{"formula": "Si8C7Ge", "sg": "F-43m, No. 216", "case": "B_{C} (site 2 of 2), 1 out of 28", "xc": "r2SCAN+D3(BJ)", "remark": "doubtful", "net spin moment of the cell [μB]": 0.250, "largest spin moment on one atom [μB]": 0.020}
{"formula": "ordered Sc0.75In0.125Al0.125N", "sg": "P-42m, No. 111", "case": "neutral Va_{Sc} (site 2 of 3), 32 atoms per supercell", "xc": "PBE0-1/3", "remark": "doubtful", "net spin moment of the cell [μB]": 0.500, "largest spin moment on one atom [μB]": 0.075}
{"formula": "K2TiWN4", "sg": "I-4", "case": "neutral N vacancy, 40-atom cell", "xc": "r2SCAN", "net spin moment of the cell [μB]": 1, "largest spin moment on one atom [μB]": 0.159}
{"formula": "Sc2VIr5B2", "sg": "P4/mbm", "case": "Ru substituting for Ir (4-fold site), 1 in 20", "xc": "r2SCAN", "remark": "doubtful", "net spin moment of the cell [μB]": 6.401}